Simulation summary

CaYAuAg [F4̄3m, #216] by r²SCAN => ΔHf -0.6 eV atom⁻¹
SnGe₁₄Si [P3m1, #156] by LAK (remark: doubtful: it includes the strain energy of another functional's geometry) => ΔHf 0.1 eV atom⁻¹
Y₃Sc₂AlN₆ [Cm, #8] by LAK (remark: doubtful: it includes the strain energy of another functional's geometry) => ΔHf -1.7 eV atom⁻¹
MgScRhZn [F4̄3m, #216] by r²SCAN => ΔHf -0.5 eV atom⁻¹